When Sc2PbS4 (space group Pnma) (+2% uniaxial strain along [001]) is calculated with GGA-PBE, the distance from scandium to the furthest atom in its first coordination sphere is 2.662 Å and the mean transverse strain ε_trans is -0.654 %.

When Al1 N3 Sc2 (space group Immm) is calculated with GGA-PBEsol, the distance from scandium to the furthest atom in its first coordination sphere is 2.234 Å.

We ran GGA-PBEsol on In1 O2 Sc1 Se1 (space group P2/m) (at 5 GPa) and found that its distance from scandium to the furthest atom in its first coordination sphere is 1.976 Å and its volumetric strain is -5.380 %.

We ran GGA-PBE on O6 Pb2 Sc1 Ta1 (space group Amm2) (+3% biaxial strain in the (100) plane) and found that its distance from scandium to the furthest atom in its first coordination sphere is 2.275 Å and its strain perpendicular to the (100) plane is -1.980 %.